Calculations on ordered Mg$_{0.5}$Zn$_{0.5}$O (#115) with PBE yield a volume of 12.5 Å³ per atom. With PET-OMAD-S (machine-learned potential), we obtain for Mg$_{3}$LuSc$_{2}$ (#164) a polycrystalline shear wave velocity of 2.381 km s⁻¹ and an elastic Debye temperature θ$_{D}$ of 276.6 K. Calculations on AlBN$_{2}$ (#6) (+3.6% shear strain between [010] and [100]) with rev-vdW-DF2 yield an avg. NN distance r$_{NN}$ of 1.536 Å, a minimum distance from B to its nearest neighbors of 1.377 Å and a largest B–ligand distance in the first coordination shell of 1.377 Å. Calculations on ScLiGe (P63mc) with SevenNet-l3i5 (machine-learned potential) (remark: doubtful) yield a volume of 17.0 Å³ per atom. As measured, ZnTe (F-43m) has a thermal conductivity of 0.18 W/(cm K) (300 K, lattice part). Calculations on ZnTe with PBEsol yield a mean κ$_{lat}$ (T = 300 K) of 22.16 W m-1 K-1 and an average lattice thermal conductivity of the isotopically pure crystal at 300 K of 23.42 W m-1 K-1. With PBEsol, we obtain for YP (#225) a ν$_{H}$ of 0.221, a longitudinal wave velocity of the polycrystalline aggregate of 6.215 km s⁻¹, a polycrystalline shear wave velocity of 3.719 km s⁻¹ and an elastic Debye temperature θ$_{D}$ of 437.4 K. Calculations on Al3NSb2 (I-4m2) with PBE yield a formation enthalpy of -0.09 eV per atom. With PBEsol, we obtain for Hf$_{2}$TiC$_{3}$ (#164) an electron-phonon resistivity at 300 K of 14.7 uOhm cm.